First-principles data

a-InGaZnO₄, H atom (neighbours Zn at 1.68 Å (which has 4 O), Zn at 1.79 Å (4 O), In at 2.16 Å (5 O); nearest O at 2.40 and 2.45 Å) at interstitial H (charge -1; as H on metal; nearest metals Zn at 1.7 Å, Zn at 1.8 Å, In at 2.2 Å, Zn at 2.5 Å and In at 3.2 Å) | LAK on r2SCAN geometries (remark: such values missed their lab check, which had only other elements; a learned potential made the glass; usually not the lowest form at this charge) | ²H quadrupole coupling constant C_Q: 0.030 MHz | quadrupolar asymmetry: 0.89
excess Cu atom in non-crystalline Al₂SiO₅, charge -1, mean over cells' lowest sites | r2SCAN (remark: this method missed its lab check; a learned potential made the glass) | dNN of Cu: 1.99 Å
electron-impact ion-pair formation from gas-phase PtOBr giving PtBr⁺ and O⁻ | PBE0-D3(BJ)//ωB97X-D3(BJ) (remark: not checked against measurements; a ground state's spin is unsure) | 0 K thermochemical limit for the reaction: 11.76 eV
Al [Fm3̄m], calcium on an aluminum site at a coherent twin boundary (CTB) on (111) | r2SCAN (VASP) | calcium Bader net charge at the nearest site to the fault plane: 1.1 e | d_min(Ca–Al) at the site closest to the fault plane: 2.923 Å | off-site shift Δr(Ca) at the site closest to the fault: 0.00 Å | Bader charge of Ca far from the fault: 1.1 e | shortest Ca–Al bond length far from the fault: 2.917 Å | distance of the Ca atom from its ideal site in the bulk-like region far from the fault: 0.00 Å
[Ga(C₂H₄NO₂)(H₂O)₄]²⁺ in aqueous solution, octahedral, singlet, ligand bound by 1 O on N and 1 carbonyl O, protonated at amide N; ligand, in any protonation state: acetohydroxamate | B3LYP-D4/C-PCM with no outer waters | bond length from Ga to the ligand's O on N: 1.932 Å | bond length from Ga to the ligand's carbonyl O: 1.969 Å | shortest gallium–water bond length: 2.006 Å | longest Ga–water bond distance: 2.043 Å
the gas-phase dissociative electron attachment e⁻ + MoF4Cl2 → MoF4Cl + Cl⁻ | r2SCAN-D4//ωB97X-D3(BJ) (remark: not checked against measurements) | 0 K thermochemical limit for the reaction: -1.29 eV
non-crystalline In–Ga–Zn oxide with [In]:[Ga]:[Zn] = 5:1:6, O atom (bonded to 1 In, 1 Ga and 1 Zn; to 1 In, 1 Ga and 2 Zn without the defect; 3.69 Å from the defect) at interstitial H (charge -1; as a hydroxyl; nearest metals Zn at 2.3 Å, Zn at 2.4 Å, In at 2.7 Å, In at 2.7 Å and In at 3.1 Å) | HSE06 on r2SCAN geometries (remark: such values missed their lab check; a learned potential made the glass; metals trap two of the electrons, and in HSE06 such forms are almost never as stable as charge +1; includes a lasting rearrangement of the glass) | ¹⁷O NMR quadrupolar coupling parameter C_Q: 3.64 MHz
supported Co_5 cluster on a graphene sheet, unreacted with the surface | PBEsol (remark: the same calculation in r2SCAN+rVV10 missed its lab check) | energy of the heaped or upright form less the flat-lying form: -0.85 eV
monoclinic HfO2 [P21/c], interstitial Ru, charge -1, spin 1/2, about C1 symmetry, nucleus: Ru with 4 O at 2.04 to 2.28 Å and 5 Hf at 2.59 to 2.76 Å, part of the defect and with the most spin | HSE06 (remark: not checked against measurements; this charge is never the stable one) | ¹⁰¹Ru quadrupole coupling constant CQ: 207 MHz | η_EFG: 0.70
SiOCl(OH) → SiOCl + OH (gas phase) | B2GP-PLYP-D3(BJ)//ωB97X-D3(BJ) (remark: not checked against measurements) | bond dissociation energy at 0 K: 5.20 eV
amorphous Ga2O3, O atom (bonded to 3 Ga at 1.82 to 1.98 Å), defect-free, quenched sample 3 | r2SCAN (remark: such values missed their lab check; a learned potential made the glass) | ¹⁷O NMR quadrupolar coupling parameter C_Q: 5.10 MHz | quadrupolar asymmetry: 0.82
amorphous indium-zinc oxide (1:1 In:Zn), O atom (neighbours Zn at 1.93 Å (which has 4 O), Zn at 1.96 Å (2 O), Zn at 1.97 Å (5 O), In at 2.12 Å (5 O); 3.06 Å from the defect) at an O vacancy (charge 0; the missing O was bonded to 1 In and 3 Zn; nearest metals Zn at 1.4 Å, Zn at 1.8 Å, Zn at 1.9 Å, In at 2.3 Å and Zn at 3.0 Å) | r2SCAN ΔSCF (remark: not checked against measurements; a learned potential made the glass) | O 1s XPS binding energy shift vs. the mean over O atoms in the defect-free film: 0.22 eV
TaSi2 [P6222], B on Si's site | RPBE (remark: not checked against measurements) | formation energy relative to the most stable B site in the extreme Ta-rich limit, where a native defect has zero formation energy: 0.00 eV | formation energy relative to the most stable B site in the extreme Si-rich limit, where a native defect has zero formation energy: 0.58 eV | E_f − E_f,min for B sites at mid-range chemical potentials: 0.00 eV
2H-WSe2 (P63/mmc) with Ta on 12.5% of the W sites (2.0×10²¹ cm⁻³), bulk layered crystal, periodic array of neutral dopants, at the undoped r2SCAN+rVV10 lattice, no spin-orbit coupling | LAK on r2SCAN+rVV10 geometries (remark: not checked against measurements) | doping-induced valence band edge shift (aligned at the host cores): 0.204 eV | unfolded spectral weight of the valence band maximum: 93 % | Ta share of the VB edge: 10 % | valence-band-edge spin splitting ΔEv (minority − majority): 0.048 eV | conduction-band shift ΔEc relative to the undoped crystal, aligned at the host cores: 0.101 eV | Bloch spectral weight of the CB edge: 94 %
hydroxylated m-ZrO₂(1̄11) surface (4.5 bridging OH/nm²), reaction [C4H8O]H* + Ru(EtCp)2 → [C4H8O]Ru(EtCp)* + EtCpH (Ru(EtCp)2 = bis(ethylcyclopentadienyl)ruthenium) at a full inhibitor layer of butanal (bound by butanal + H* → C4H9O*; 3.0 per nm²), less one molecule per cell,, 1.33 nm² cell | ωB97M-V//r2SCAN+rVV10 (remark: not checked against measurements; an unconfirmed saddle) | apparent activation energy relative to the separated reactants: 1.80 eV | energy barrier with respect to the adsorbed state: 3.12 eV
gas-phase dissociative electron attachment e⁻ + ZrCl2(OMe)2 → ZrCl2(OMe)⁻ + OCH3 | r2SCAN-D4//ωB97X-D3(BJ) (remark: not checked against measurements) | 0 K thermochemical limit for the reaction: 3.95 eV
cerium-doped tetragonal-phase ZrO₂ (P42/nmc), doping level 12.5% of cation sites, stress-free, one quasi-random Zr28Ce4O64 cell | HSE06 on r2SCAN+rVV10 geometries (remark: not checked against measurements) | calculated band gap (counting any defect levels): 4.13 eV
polar orthorhombic (Pca21) ZrO2 with Ga on 6.25% of the cation sites and compensating vacancies on 1.56% of the O sites, (111) film at -1% biaxial strain, one quasi-random Zr30Ga2O63 cell, single domain, axis 1 the long one and 3 along the polarization as counted from fluorite | r2SCAN (remark: not checked against measurements; the polar phase is strongly distorted) | piezoelectric constant e31: -0.65 C/m2 | piezoelectric constant e32: -2.01 C/m2 | piezoelectric constant e15: -0.10 C/m2 | piezoelectric constant e24: 1.41 C/m2
cyclo[CCHCHCHCH] adsorbed on N-terminated ε-TaN(10-11) | rev-vdW-DF2 | adsorbate net charge from Bader charge analysis: -0.90 e | work-function difference between the surface with and without the adsorbate, one adsorbate per 1.12 nm²: -0.30 eV | maximum harmonic vibrational wavenumber of the adsorbate: 3154 1/cm
the gas-phase ion-pair formation e⁻ + Ir(Me-amd)(C2H4)2 → Ir(Me-amd)(C2H4)⁻ + C2H4⁺ + e⁻, Me-amd: N,N'-dimethylacetamidinato | ωB97M-V//ωB97X-D3(BJ) (remark: not checked against measurements) | 0 K thermochemical limit for the reaction: 11.31 eV
Si(100)-(2×1):H with H–Si–Si–H dimers, O atom (in C3CoNO4; bonded to N, and to Si of the surface) of reacted Co(CO)3(NO) (inserted into a surface Si-Si bond), coverage 0.85 per nm² | r2SCAN ΔSCF on r2SCAN+rVV10 geometries (remark: not checked against measurements; other products may be lower; less sure, as electrons probably drifted into a level that the hole pulls down) | O 1s BE shift (reference: O attached to N in Co(CO)₃(NO) vapor): -3.76 eV | O 1s BE shift due to final-state effects, referenced to O bound to N in Co(CO)₃(NO) vapor: -1.54 eV
AlN(101̄0) with NH₂ on every surface Al and H on every surface N, one per atom, reaction N-AlMe2* + H → N-AlMe* + CH4 (ligand's removal by a hydrogen atom; following N-H* + AlMe3 → N-AlMe2* + CH4; the grafted Al is bonded to one N and one NH2 of the surface), 0.93 nm² cell | transition-state theory on r2SCAN+rVV10 (remark: not checked against measurements) | lg(k/s⁻¹), adsorbed state → TS, at 300 °C: 5.4 | lg(k/s⁻¹), adsorbed state → TS, at 400 °C: 6.6
5-layer stack of BN in Ab Bc Ca Bc Ab stacking, sites lettered from the bottom, anions in capitals | LDA (remark: not checked against measurements) | change in average atomic-site electrostatic potential from layer 1 to layer 2 (numbered from the bottom up): 163.4 mV | change in average atomic-site electrostatic potential from layer 2 to layer 3 (numbered from the bottom up): 141.9 mV | change in average atomic-site electrostatic potential from layer 3 to layer 4 (numbered from the bottom up): -141.9 mV | change in average atomic-site electrostatic potential from layer 4 to layer 5 (numbered from the bottom up): -163.4 mV
the gas-phase reaction CHCCHCCCHCHO → CHCCHCCCH + HCO | a collision-limit estimate on r2SCAN-D4//PBE0-D3(BJ) with Lindemann falloff (remark: not checked against measurements) | log10 of the upper-bound first-order rate constant (s⁻¹) at 300 °C under 100 Pa of N₂: -9.4
gaseous AlMe2(OMe)⁺, doublet, cation of: methoxodimethylaluminium | ωB97X-D3(BJ) | highest Hirshfeld spin population on one methyl ligand: 0.68 | Hirshfeld spin density on the methoxy group: 0.05
bare Ge(100) in the p(2×2) buckled-dimer reconstruction, surface Ge atom (bonded to 3 Ge, and to C of the adsorbate; 0.4 Å below the adsorbate-free surface's top heavy atom) beside reacted AlMe3 (split into C2H6Al (on Ge) and CH3 (on Ge)), coverage 0.78 per nm² | r2SCAN on r2SCAN+rVV10 geometries (remark: other products may be lower) | atoms-in-molecules (AIM) charge on Ge in the ground state: 0.40 e | final-state partial charge on Ge from Bader analysis, including the charge of the core hole: 0.07 e
non-crystalline In–Ga–Zn oxide with [In]:[Ga]:[Zn] = 2:1:2, Zn atom (bonded to 4 O; 3.21 Å from the defect) at interstitial H (charge -1; as H on metal; nearest metals In at 1.9 Å, In at 2.0 Å, Zn at 3.1 Å, Zn at 3.2 Å and In at 3.3 Å) | HSE06 on r2SCAN geometries (remark: such values missed their lab check; a learned potential made the glass; the structure isn't a minimum in HSE06; usually not the lowest form at this charge) | electric quadrupole interaction constant C_Q(⁶⁷Zn): 27.1 MHz
(101) face of alpha-cristobalite SiO₂ carrying 4.9 hydroxyls per square nanometre as single silanols, intact adsorbed La(iPrCp)3, coverage 0.61 per nm² | r2SCAN on r2SCAN+rVV10 geometries | adsorbate-induced vacuum level shift relative to the adsorbate-free surface: -0.08 eV
NbAl₃ [I4/mmm], F bound to the Al vacancy, the lowest of the inequivalent Al sites | r2SCAN (remark: not checked against measurements) | log10 of the vacancy concentration per host atom required to trap 50% of the F at 100 °C: -21.4 | log10 of the vacancy concentration per host atom required to trap 50% of the F at 400 °C: -12.2 | log10 of the vacancy concentration per host atom required to trap 50% of the F at 800 °C: -7.9
InAs [F4̄3m], extrinsic stacking fault (ESF) on (111) | r2SCAN | excess volume per unit fault area, ΔV/A: 0.013 Å | electron potential energy discontinuity at the fault, positive if higher on the cation-face side: 0.024 eV
the aqueous cleavage of the Si-Si bond of Si(SiH3)(CH3)(OH)-SiH3 (a cluster model of silicon with carbon) by water, 3 further explicit waters, in pure water, direct path with no adduct | PBE0-D3(BJ)/SMD//B3LYP-D4 (remark: this method missed its lab check; in ωB97M-V/SMD it lies below a neighboring minimum, so is no barrier from that side) | Gibbs free energy of TS2 (2 H transfers) relative to the separated reactants at 25 °C: 72.9 kJ/mol
hydroxylated rutile SnO2(110), with 4.7 terminal OH and 4.7 bridging OH per nm², band of the bend of OH bonded to Sn (6 modes per cell), 1.3 nm² cell | PBEsol (remark: such values missed their lab check in r2SCAN+rVV10) | harmonic freq. (intensity-weighted avg.): 921 1/cm